Calculated properties

## dimerized Si(100) (2×1) with a monolayer of F, one on each dimer atom, C atom (in CO; bonded to O, and to 2 Si of the surface) of reacted CO (inserted into a surface Si-Si bond), surface concentration Γ = 0.85 nm⁻²
r2SCAN ΔSCF on r2SCAN+rVV10 geometries results
remark: not checked against measurements; other products may be lower
C 1s CLS in the initial-state approximation, relative to C bonded to O in isolated CO molecules: 0.83 eV

## hexagonal La2O3(0001) hydroxylated to 10.0 OH groups/nm², C atom (in C9H17N2Zr; bonded to H, 2 C and Zr; one of 5 alike) of the adsorbed product of the step O-H* + ZrCp(NMe2)3 → O-Zr(C5H5)(NMe2)2* + HNMe2, surface concentration Γ = 0.83 nm⁻²
r2SCAN ΔSCF on r2SCAN+rVV10 geometries results
remark: not checked against measurements; one of several forms of this termination; the surface is metastable, as it has a lower form; the product may have lower forms
initial-state part of the C 1s shift (relative to C bonded to H, 2 C and Zr in gaseous ZrCp(NMe2)3): -0.62 eV

## Ru(0001)-(1×1)-H with H in all fcc hollows, C atom (in C7H20NSi, which has no bond to the surface; bonded to 3 H and Si; C-Si 1.85 Å; one of 2 alike) of reacted SiMe3(NEt2) (turned into C7H20NSi (with H from the slab, with no bond to the surface)), surface concentration Γ = 0.99 nm⁻²
r2SCAN ΔSCF on r2SCAN+rVV10 geometries results
remark: not checked against measurements; other products may be lower
initial-state part of the C 1s shift (relative to C bonded to 3 H and Si in gaseous SiMe3(NEt2), after adding the adsorbate-free surface's work function): 2.39 eV

## bare monoclinic HfO2(-111), C atom (bonded to O and Mo, and to O of the surface) of intact adsorbed Mo(CO)6, coverage 0.76 per nm²
r2SCAN ΔSCF on r2SCAN+rVV10 geometries results
remark: not checked against measurements
initial-state part of the C 1s shift (relative to C bonded to O and Mo in gaseous hexacarbonylmolybdenum): -0.02 eV

## bare, unpassivated (100) TiN, C atom (in C2H6N; bonded to 3 H and N; one of 2 alike) of the adsorbed product of the step Hf(NMe2)4 → Hf(NMe2)3* + NMe2*, surface concentration Γ = 0.86 nm⁻²
r2SCAN ΔSCF on r2SCAN+rVV10 geometries results
remark: not checked against measurements; the program warned about the relaxation's electronic state; the product may have lower forms
initial-state shift ΔE_init(C 1s) relative to C bonded to 3 H and N in a free Hf(NMe2)4 molecule, corrected by adding the work function of the slab without adsorbate: -0.11 eV

## bare Co(0001) slab, C atom (in C8H10O2Ru; bonded to 3 C and Ru; one of 2 alike) of the adsorbed product of the step Ru(dmbd)(CO)3 → Ru(dmbd)(CO)2* + CO* (dmbd = 2,3-dimethylbutadiene), surface concentration Γ = 1.19 nm⁻²
r2SCAN ΔSCF on r2SCAN+rVV10 geometries results
remark: not checked against measurements; the product may have lower forms
initial-state part of the C 1s shift (relative to C bonded to 3 C and Ru in gaseous Ru(dmbd)(CO)3, after adding the adsorbate-free surface's work function): 0.56 eV

## m-zirconium oxide, complex of a C-on-O substitution and a N-on-O substitution, charge +1, on the O site with 3 Zr at 2.05 to 2.16 Å, atom: C with 1 N at 1.28 Å and 4 Zr at 2.34 to 2.84 Å, part of the defect
r2SCAN ΔSCF results
remark: such values missed their lab check
initial-state C 1s binding-energy shift with respect to the C interstitial with charge +4: -6.37 eV

## clean amorphous InGaZnO4, C atom (bonded to O and Co; C-O 1.16 Å, C-Co 1.72 Å) of intact adsorbed dicobalt hexacarbonyl tert-butylacetylene, surface concentration Γ = 0.86 nm⁻²
r2SCAN ΔSCF on r2SCAN+rVV10 geometries results
remark: not checked against measurements; one small patch, and a learned potential made the glass
initial-state part of the C 1s shift (relative to C bonded to O and Co in gaseous CCTBA): 1.22 eV

## bare Ge(100) slab with p(2×2) dimer buckling, C atom (bonded to H and 2 C; one of 5 alike) of intact adsorbed aniline, surface concentration Γ = 0.78 nm⁻²
r2SCAN ΔSCF on r2SCAN+rVV10 geometries results
remark: not checked against measurements
initial-state part of the C 1s shift (relative to C bonded to H and 2 C in gaseous aniline, 1.39 and 1.39 Å from its heavy neighbours): 1.60 eV

## bare Cu(111) slab, C atom (in C3H7Cl2Si; bonded to 3 H and C) of reacted Si(nPr)Cl3 (split into C3H7Cl2Si (on Cu) and Cl (on Cu)), surface concentration Γ = 1.14 nm⁻²
r2SCAN ΔSCF on r2SCAN+rVV10 geometries results
remark: not checked against measurements; other products may be lower
initial-state part of the C 1s shift (relative to C bonded to 3 H and C in gaseous Si(nPr)Cl3, after adding the adsorbate-free surface's work function): 0.08 eV

## p(2×1)-O/Mo(110) (0.5 ML, threefold hollow), C atom (in C6H16NSi; bonded to 3 H and C; one of 4 alike) of reacted SiH3(NiPr2) (split into C6H16NSi (on O) and H (on Mo)), surface concentration Γ = 0.89 nm⁻²
r2SCAN ΔSCF on r2SCAN+rVV10 geometries results
remark: not checked against measurements; other products may be lower
initial-state term of ΔEB(C 1s) relative to C bonded to 3 H and C in gaseous SiH3(NiPr2) (adsorbate-free work function φ added to the surface EB): 0.95 eV

## Ir(111)-(2×2) with 0.25 ML of O in fcc sites, C atom (bonded to 3 H and C; 3.7 Å above the adsorbate-free surface's top heavy atom) of intact adsorbed Ru(EtCp)2, surface concentration Γ = 0.98 nm⁻²
r2SCAN ΔSCF on r2SCAN+rVV10 geometries results
remark: not checked against measurements; partly dissociated, with a bond stretched by over 18%
initial-state part of the C 1s shift (relative to C bonded to 3 H and C in gaseous Ru(EtCp)2, after adding the adsorbate-free surface's work function): 1.81 eV